According to DFT-PBEsol, the (100) As2 Ga3 In2 Sb3 surface [Imm2] (film 6.5 angstroms in thickness) has a surface energy of 0.56 J/m².
At the DFT-HSE06 level, the (010) As3 Ga2 In3 P2 surface [Cm] (film 8.2 angstroms in thickness) shows a surface energy of 0.59 J/m².
According to MACE-MPA-0 (machine-learned potential), the (111) Nb surface [Fd-3m] (film 15.4 angstroms in thickness) has a surface energy of 2.00 J/m². Measurements on Nb (Im-3m) find a mean surface energy of 2.1 J/m² (high temperature, near melting point).
At the SevenNet-l3i5 (machine-learned potential) level, the (100) Sb5 Sc1 Y4 surface [I4/m] (film 4.8 angstroms in thickness) shows a surface energy of 0.81 J/m².
At the r2SCAN+SOC level, the (101) Ni3 W1 Zn2 surface [P4/mmm] (film 5.1 angstroms in thickness) (remark: doubtful: it includes the strain energy of another functional's geometry) shows a surface energy of 2.34 J/m².
According to DFT-r2SCAN, the (10-10) Au1 Co3 Sn2 surface [P-3m1] (film 3.7 angstroms in thickness) has a surface energy of 0.84 J/m².
At the DFT-PBEsol level, the (11-20) Br1 Ca2 H3 surface [P-3m1] (film 11.6 angstroms in thickness) shows a surface energy of 0.57 J/m².
At the DFT-PBEsol level, the (001) Cr2 Fe1 S4 surface [C2/m] (film 15.3 angstroms in thickness) (remark: doubtful) shows a surface energy of 2.09 J/m².
At the DFT-r2SCAN level, the (110) L21 TiCu$_{2}$Al surface (film 6.3 angstroms in thickness) shows a surface energy of 1.96 J/m².
According to PET-MAD-S 1.6 (machine-learned potential), the (11-20) surface of SrGeF [R-3m] (8.1 Å film) has a surface energy of 0.69 J/m².
At the DFT-HSE06 level, the (11-20) Ba1 Sb2 Zn2 surface [P-3m1] (film 6.8 angstroms in thickness) (remark: doubtful: it includes the strain energy of another functional's geometry) shows a surface energy of 0.41 J/m².
At the SevenNet-0 (machine-learned potential) level, the (100) surface of YFe2GeP [I4mm] (5.8 Å film) shows a surface energy of 1.48 J/m².